formula, symmetry, system, method, result
PbSb2O6-type SrSb₂O₆, P3̄1m, +1.5% isotropic strain within the (0001) plane, PBE+D3(BJ), energy relative to the unstrained structure 5.252 meV/atom; average of the two in-plane principal stresses (tension taken as positive) 3.663 GPa
Sn₂Ge₃, R3̄m, -0.8% isotropic strain within the (0001) plane, GFN1-xTB (tight binding), energy relative to the unstrained structure 1.128 meV/atom; average of the two in-plane principal stresses (tension taken as positive) -0.765 GPa
epsilon-TaN, P6̄2m, +1% isotropic strain within the (0001) plane, PET-OMat-S (machine-learned potential), energy relative to the unstrained structure 4.566 meV/atom; average of the two in-plane principal stresses (tension taken as positive) 6.218 GPa
PbZrO₃, P4mm, +1.5% isotropic strain within the (001) plane, DFT (LDA), energy relative to the unstrained structure 4.681 meV/atom; average of the two in-plane principal stresses (tension taken as positive) 3.599 GPa
SnGe3Si8, P3m1, -1% uniaxial strain along [0001], GFN1-xTB (tight binding), energy relative to the unstrained structure 0.862 meV/atom; uniaxial stress σ (positive in tension) -1.218 GPa
InTe, P6₃/mmc, "(0001) in-plane biaxial strain of -3.6%, no out-of-plane cell relaxation", PBE+D3(BJ), energy relative to the unstrained structure 21.35 meV/atom; average of the two in-plane principal stresses (tension taken as positive) -2.818 GPa
Cd₃SeTe₂, P3m1, "uniaxially strained by +2% along [0001], zero transverse strain", bond-order (force field), energy relative to the unstrained structure 2.789 meV/atom; uniaxial stress σ (positive in tension) 1.373 GPa
zinc-blende GaAs, F-43m, +0.75% biaxial strain in the (001) plane, PET-OMat-S (machine-learned potential), energy relative to the unstrained structure 0.760 meV/atom; average of the two in-plane principal stresses (tension taken as positive) 0.709 GPa
ScN, P6₃/mmc, -0.75% isotropic strain within the (0001) plane, PET-OMat-S (machine-learned potential), energy relative to the unstrained structure 1.575 meV/atom; average of the two in-plane principal stresses (tension taken as positive) -2.510 GPa
In₈Te₃Se₃S₂, P3m1, "[112̄0], [0001] shear strain component = +3.6%", PET-MAD-S 1.6+D3(BJ) (machine-learned potential), energy relative to the unstrained structure 1.062 meV/atom; τ 0.308 GPa
Sn₂SSe, R3̄m, -1% isotropic strain within the (112̄0) plane, DFT-PBE, energy relative to the unstrained structure 1.736 meV/atom; average of the two in-plane principal stresses (tension taken as positive) -1.031 GPa
GaAl7N8, P3m1, "-2.25% biaxial strain in the (0001) plane, other dimensions held", SevenNet-l3i5 (machine-learned potential), energy relative to the unstrained structure 17.71 meV/atom; average of the two in-plane principal stresses (tension taken as positive) -12.31 GPa
Ba₂PCl, R3̄m, -1.5% isotropic strain within the (101̄0) plane, DFT-PBEsol, energy relative to the unstrained structure 2.852 meV/atom; average of the two in-plane principal stresses (tension taken as positive) -0.861 GPa
Pt₃NiGe₂Si₂, Pm, -1.5% isotropic strain within the (001) plane, SevenNet-l3i5 (machine-learned potential), energy relative to the unstrained structure 3.006 meV/atom; average of the two in-plane principal stresses (tension taken as positive) -2.098 GPa
SnSi₄Ge₅, R3m, -2% isotropic strain within the (112̄0) plane, DFT-PBE, energy relative to the unstrained structure 8.981 meV/atom; average of the two in-plane principal stresses (tension taken as positive) -2.982 GPa
BaMoS4, I41/a, -1% uniaxial strain along [001], PET-MAD-S 1.6+D3(BJ) (machine-learned potential), energy relative to the unstrained structure 0.283 meV/atom; uniaxial stress σ (positive in tension) -0.339 GPa